Computed values

ZrTaNb (P3m1) (-3.6% biaxial strain in the (0001) plane, other dimensions held) was studied in WC, where its reflectance (589 nm) equals 62.26 %, its 589 nm refractive index equals 2.176, its k at 589 nm equals 3.603, its 193 nm refractive index equals 1.022 and its k at 193 nm equals 2.914. CuAg (Pmma) (on the lattice of AgAu) was studied in DFT-PBEsol, where its reflectance (589 nm) equals 68.05 %, its 589 nm refractive index equals 1.154, its k at 589 nm equals 3.131, its 193 nm refractive index equals 1.002 and its k at 193 nm equals 1.224. orthorhombic C₂Ge₂TaTi₃ (Pmm2) (ε_[001] = +1.6%, uniaxial) was studied in WC, where its reflectance (589 nm) equals 47.30 %, its 589 nm refractive index equals 3.744, its k at 589 nm equals 2.432, its 193 nm refractive index equals 1.394 and its k at 193 nm equals 2.447. tetragonal V₄Mo₃Ir intermetallic (P4/mmm) was studied in DFT-r2SCAN, where its reflectance (589 nm) equals 63.35 % and its 193 nm refractive index equals 0.893. SrMgSn2Se4 (Cmmm) was studied in WC, where its reflectance (589 nm) equals 50.45 %, its 589 nm refractive index equals 3.484, its k at 589 nm equals 2.832, its 193 nm refractive index equals 1.462 and its k at 193 nm equals 1.987. cubic TaCu intermetallic (Pm3̄m) was studied in DFT-r2SCAN, where its reflectance (589 nm) equals 51.66 %, its 589 nm refractive index equals 3.143, its k at 589 nm equals 2.974, its 193 nm refractive index equals 1.635 and its k at 193 nm equals 2.318. Within DFT-PBEsol, HfCoC2 (P4/nmm) is found to have a reflectance (589 nm) of 50.35 %, a 589 nm refractive index of 3.385 and a 193 nm refractive index of 1.806. tetragonal Al₂MgSiZn (I4mm) (ε_[110] = +3%, uniaxial) was studied in TASK, where its reflectance (589 nm) equals 38.26 %, its 589 nm refractive index equals 3.859, its k at 589 nm equals 1.180, its 193 nm refractive index equals 0.568 and its k at 193 nm equals 2.478. Within DFT-r2SCAN, In2B2Al3As7 (R3m) (-2% biaxial strain in the (0001) plane) is found to have a reflectance (589 nm) of 32.38 %, a 589 nm refractive index of 3.595, a k at 589 nm of 0.390, a 193 nm refractive index of 1.427 and a k at 193 nm of 2.758. AlBiO3 (C2/m) (+1% biaxial strain in the (001) plane) was studied in HSE06+BSE, where its reflectance (589 nm) equals 17.13 % and its 589 nm refractive index equals 2.412. 1T-PdSe2 (P-3m1) (+2% uniaxial strain along [1-100], other dimensions held) was studied in DFT-r2SCAN, where its reflectance (589 nm) equals 64.09 %, its 589 nm refractive index equals 3.279, its k at 589 nm equals 4.268, its 193 nm refractive index equals 1.475 and its k at 193 nm equals 0.678. Within HSE06+BSE, orthorhombic YbI₂ (ytterbium diiodide) (Pnnm) (strained +5.4% in shear between [001] and [100]) is found to have a reflectance (589 nm) of 14.26 % and a 589 nm refractive index of 2.214.